formula & symmetry & case & functional & remark & result \\
\hline
elementary step AlCl3* + * → AlCl2* + Cl* on Mo(110) & - & - & harmonic transition-state theory on r²SCAN+rVV10//rev-vdW-DF2 & the same calculation in rev-vdW-DF2 missed its lab check on barriers; it probably has a faster way to split; no saddle, as the path falls straight to the products; further bonds break past the saddle & log10 of the forward rate constant in s⁻¹ (200 °C) 9.3; log10 of the forward rate constant in s⁻¹ (300 °C) 9.7; log10 of the forward rate constant in s⁻¹ (400 °C) 10.1; log10 of the backward rate constant in s⁻¹ (300 °C, per site at unit coverages) 6.4; log10 of the reaction probability per collision from the gas (300 °C) 0.0 \\
Ge & - & substitutional Pt atom, at the measured lattice, charge +1, spin 1/2, about C3v symmetry, nucleus: Ge with 4 Ge at 2.44 to 2.46 Å, 4.05 Å from the atom with the most spin, mean of 3 alike & DD-PBE0 on HSE06 geometries & sensitive to the k-mesh; rough, as it's sensitive to the k-mesh; the isotropic part lacks core polarization & isotropic ⁷³Ge hyperfine coupling a -21.1 MHz; axial ⁷³Ge hyperfine coupling b (A∥ = a + 2b) -1.72 MHz \\
displacement of one H2O from [Ag(C3H4N2)(OH)] by C3H3N2⁻ to yield [Ag(C3H3N2)2]⁻ in water & - & ligand, in any protonation state: pyrazole & ωB97M-V/SMD//B3LYP-D4 with 12 explicit outer waters plus a DLPNO-CCSD(T) correction found without them & the same calculation in ωB97M-V/SMD missed its lab check; the method's mean absolute error on like measurements is 2.3 log units & log10 of the binding constant at 25 °C 7.2 \\
the reaction Ti(N(CH3)2)2Cl2* → Ti(N(CH3)2)Cl2* + N(CH3)2* on Al-terminated γ-TiAl(110) precovered with 5.8 C2H5 per nm² & - & 1.37 nm² cell & rev-vdW-DF2 & this method missed its lab check on clean surfaces' barriers; the surface itself rearranges; the layer rearranges into a higher form than its reference, and a lower one may exist; may include a further rebuilding of the surface; only an estimate, as no saddle converged & activation barrier from the adsorbed reactant 3.23 eV; energy of the transition state relative to the gas-phase reactant 2.67 eV \\
Ti_3/CH3–Si(111) (one CH3 on each top-layer Si atom) & - & unreacted with the surface & PBEsol & the same calculation in r2SCAN+rVV10 missed its lab check; rests on an intact structure that is metastable against reacting with the surface & energy of the heaped or upright form less the flat-lying form -0.16 eV \\
alpha-Al2O3 & - & Mg-C pair (Mg(Al)–C(Al)), charge +1, spin 1/2, about C1 symmetry, nucleus: O with 4 Al at 1.87 to 2.02 Å, 2.49 Å from the atom with the most spin & HSE06 & - & isotropic ¹⁷O hyperfine coupling a -18.1 MHz; axial ¹⁷O hyperfine coupling b (A∥ = a + 2b) -18.8 MHz; quadrupole coupling eQVzz/h of ¹⁷O 0.93 MHz; field-gradient asymmetry η 0.88; net spin on the atom (in its Voronoi cell) 0.105 electrons; net s spin on the atom (in its PAW sphere) 0.003 electrons \\
HfZrO4 & Pc & C on O's site next to W on Hf's site, polar orthorhombic phase, Hf and Zr in alternate (001) planes, charge +1, spin 1/2, on the O site with 2 Hf and 1 Zr at a mean 2.11 Å, about C1 symmetry, nucleus: O with 1 W at 2.07 Å, 1 Hf at 2.08 Å and 1 Zr at 2.22 Å, 2.6 Å from the atom with the most spin & HSE06 & this charge is never the stable one & isotropic ¹⁷O hyperfine coupling a -11.1 MHz; axial ¹⁷O hyperfine coupling b (A∥ = a + 2b) -11.6 MHz; quadrupole coupling eQVzz/h of ¹⁷O -3.03 MHz; field-gradient asymmetry η 0.69; net spin on the atom (in its Voronoi cell) 0.067 electrons; net s spin on the atom (in its PAW sphere) 0.002 electrons \\
hydroxylated monoclinic ZrO2(-111), with 4.5 bridging OH per nm² & - & C atom (bonded to 3 H and C; one of 4 alike) of intact adsorbed SiH3(NiPr2), coverage 0.75 per nm² & HSE06 ΔSCF on r²SCAN+rVV10 geometries & its lab check passed, but had no case like this; a bond of the surface opens & core-level C 1s binding energy (from the vacuum level of the adsorbate-free surface, calibrated to one measured line) 289.03 eV \\
GaInO4Zn & P2/m & N-N pair (N(O)–N(O)), Ga and Zn ordered in rows, charge +1, spin 1/2, on the O site with 2 Ga and 2 Zn at a mean 1.99 Å and the O site with 2 Ga and 2 Zn at a mean 1.99 Å, about C2h symmetry, nucleus: Ga with 5 O at 1.88 to 2.16 Å, 3.55 Å from the atom with the most spin, mean of 4 alike & r²SCAN on HSE06 geometries & the isotropic part lacks core polarization; in a test radical the isotropic part was over 25% off the all-electron value & isotropic ⁶⁹Ga hyperfine coupling a -3.32 MHz; axial ⁶⁹Ga hyperfine coupling b (A∥ = a + 2b) 0.33 MHz \\
dried a-SiO2 with strained, exposed Si atoms and 1.4 free OH groups per nm² & - & N atom (bonded to 2 C and Si, and to Si of the surface) of intact adsorbed SiH(NMe2)3, coverage 0.69 per nm² & r²SCAN on r²SCAN+rVV10 geometries & one small patch, and a learned potential made the glass; the surface is metastable, as it has a lower form; at best metastable, as a reacted form is lower & Bader charge of N (ground state) -1.57 e; Bader charge of N (with the core hole, counting its charge) -1.36 e; adsorbate's gain of Bader electrons with the core hole (which overstates the charge transfer) 0.15 \\
reaction W(CH3)* → W* + CH3* on Si-terminated tetragonal WSi2(112) precovered with 14.5 Si per nm² & - & 1.24 nm² cell & rev-vdW-DF2 & this method missed its lab check on clean surfaces' barriers; the search may have missed a lower arrangement of the layer & energy of the transition state less that on the clean surface, both relative to the gas 0.33 eV \\
gas-phase ligand exchange via proton transfer HfCl4 + HN(CH3)2 → Hf(N(CH3)2)Cl3 + HCl & - & - & ωB97X-D3(BJ) & - & Hf-N distance (new bond in the first product) 1.98 Å; Hf-N Mayer bond order (new bond in the first product) 1.20; Hirshfeld charge on the Hf in the first product 0.66 e; H-Cl distance (new bond in the second product) 1.28 Å; H-Cl Mayer bond order (new bond in the second product) 0.99 \\